crystal, space group, system, method, remark, result
one Ni adatom on the Ta(110) surface biaxially compressed by 1.5%, -, -, r²SCAN+rVV10, -, distance to the nearest Ta atom (at the easiest hop's saddle) 2.37 Å; height above the clean surface's outermost atom (at the easiest hop's saddle) 1.80 Å; Bader charge (at the easiest hop's saddle) -0.61 e; magnitude of its Hirshfeld spin moment (at the easiest hop's saddle) 0.00 μB
monoclinic HfO2, P21/c, "Ti on Hf's site next to Zr on Hf's site, charge +1, spin 1/2, about C1 symmetry, nucleus: O with 3 Hf at 2.03 to 2.19 Å, 2.76 Å from the atom with the most spin", HSE06, -, isotropic ¹⁷O hyperfine coupling a -7.39 MHz; axial ¹⁷O hyperfine coupling b (A∥ = a + 2b) -7.08 MHz; net spin on the atom (in its Voronoi cell) 0.039 electrons; net s spin on the atom (in its PAW sphere) 0.001 electrons; net p spin on the atom (in its PAW sphere) 0.036 electrons
non-crystalline HfO2 layer over a non-crystalline SiO2 underlayer, -, Hf atom (bonded to 7 O at 1.96 to 2.40 Å; bonded to the added O; 0.1 Å into the amorphous SiO2 from the interface) at interstitial O (charge -2; 1.4 Å into the amorphous SiO2 from the interface) in a stack, PBEsol ΔSCF on HSE06 geometries, atoms' shifts narrowly missed their lab check; one small model of the interface; includes a wider rearrangement of the stack; the frozen core made Hf's shifts 21% too large in test molecules; includes this model's interface dipole, core-level Hf 4f binding-energy shift (relative to the mean line inside the amorphous HfO2 without the defect) 0.11 eV; initial-state part of the Hf 4f shift (relative to the mean line inside the amorphous HfO2 without the defect) -0.10 eV; final-state (screening) part of the Hf 4f shift (relative to the mean line inside the amorphous HfO2 without the defect) 0.21 eV
clean α-Al2O3(0001), -, "W atom (bonded to O and 4 Cl, and to O of the surface) of intact adsorbed WOCl4, coverage 0.73 per nm²", r²SCAN on r²SCAN+rVV10 geometries, "partly dissociated, with a bond stretched by over 18%; at best metastable, as a reacted form is lower; a bond of the surface opens", Bader charge of W (ground state) 2.72 e
gaseous MoCpCl(CO)2, -, name: dicarbonylchloro(cyclopentadienyl)molybdenum, binary-encounter-Bethe (BEB) theory on G0W0 levels//ωB97X-D3(BJ), not checked against measurements; a ground state's spin is unsure, total electron-impact ionization cross section at 8 eV 0.117 Å²; total electron-impact ionization cross section at 10 eV 0.794 Å²; total electron-impact ionization cross section at 12 eV 2.12 Å²; total electron-impact ionization cross section at 15 eV 4.86 Å²; total electron-impact ionization cross section at 20 eV 10.5 Å²; total electron-impact ionization cross section at 30 eV 18.7 Å²
TiSi, Pnma, "Ar migration by the interstitial mechanism, in the fastest direction, along [010], under 1 bar of Ar, as if the solution stayed dilute and no compound formed", PBEsol + harmonic transition-state theory on rescaled r²SCAN geometries and vibrations, "not checked against measurements; the small cell strains the interstitial, raising its energy; the small cell strains the saddle, raising its energy; one hop wasn't confirmed by a DFT saddle, so a barrier may be higher", log10 of the permeability in atoms/(m s) (100 °C) -135.2; log10 of the permeability in atoms/(m s) (400 °C) -68.1; log10 of the permeability in atoms/(m s) (800 °C) -37.0
gaseous TaF4(NHtBu), -, name: (tert-butylamido)tetrafluorotantalum, G0W0@ωB97X-D3(BJ)//ωB97X-D3(BJ), not checked against measurements, "binding energy of occupied level 19 (counted from the highest, with levels of like energy grouped) 16.7 eV; binding energy of occupied level 20 (counted from the highest, with levels of like energy grouped) 17.1 eV; binding energy of occupied level 21 (counted from the highest, with levels of like energy grouped) 17.2 eV; binding energy of occupied level 22 (counted from the highest, with levels of like energy grouped) 19.2 eV; binding energy of occupied level 23 (counted from the highest, with levels of like energy grouped) 22.9 eV; binding energy of occupied level 24 (counted from the highest, with levels of like energy grouped) 24.8 eV"
amorphous InGaO_x (In/Ga = 3/1), -, "O atom (bonded to 3 In; to 4 In without the defect; 3.25 Å from the defect) at interstitial H (charge +1; as a hydroxyl; nearest metals In at 2.7 Å, In at 2.7 Å, In at 2.8 Å, Ga at 3.1 Å and In at 3.5 Å)", HSE06 on r²SCAN geometries, such values missed their lab check; a learned potential made the glass, quadrupole coupling C_Q of ¹⁷O 4.30 MHz
gaseous BCl(OiPr), -, name: chloro(isopropoxo)boron, binary-encounter-Bethe (BEB) theory on Hartree-Fock orbitals with an ωB97M-V threshold, this method missed its lab check, peak total electron-impact ionization cross section 13.7 Å²
porous organosilicate glass (SiCOH) with two methyl groups to three Si (modelled as Si27C18O45H54), -, "reaction Si-CH3 + CH3OH → Si-OCH3 + CH4 of one molecule with one Si-CH3 bond, at one 1.84 Å bond picked for a low transition state, with the attacked Si bonded to 3 O and 1 C, and the leaving C to 3 H and 1 Si at angles of 111°, 111° and 112° to the bond", transition-state theory on r²SCAN+rVV10, not checked against measurements; the glass is a bond-switching model; no tunnelling or back reaction, "log10 of the prefactor in s⁻¹ (including the zero-point term, 900 °C) 11.8"
amorphous InZnO_x (In/Zn = 1/3), -, "O atom (bonded to 2 In and 1 Zn; 2.70 Å from the defect) at an O vacancy holding one H (charge -1; as H on metal; the missing O was bonded to 3 In and 1 Zn; nearest metals In at 1.6 Å, In at 2.0 Å, Zn at 2.3 Å, In at 2.7 Å and In at 3.6 Å)", r2SCAN, "such values missed their lab check; a learned potential made the glass; it may ionize in a larger cell; metals trap two of the electrons, and in HSE06 such forms are almost never as stable as charge +1; the sign means little, as η is near 1", quadrupole coupling C_Q of ¹⁷O 2.93 MHz; field-gradient asymmetry η 0.97
N on O's site near the interface of Al2SiO5 on GaN(0001), -, "0.8 Å into the amorphous Al2SiO5 from interface 1, the Ga face, (0001), of GaN against Al2SiO5, at a site bonded to 2 Al + 1 Ga", HSE06, one site in one model; one charge is only metastable; the glass itself may hold the carrier; not converged with the cell's size; this method missed its lab check, transition level above valence band of GaN (+3/+2) -0.22 eV; transition level below conduction band of GaN (+3/+2) 3.43 eV; transition level above valence band of amorphous Al2SiO5 (+3/+2) 0.58 eV; transition level below conduction band of amorphous Al2SiO5 (+3/+2) 5.14 eV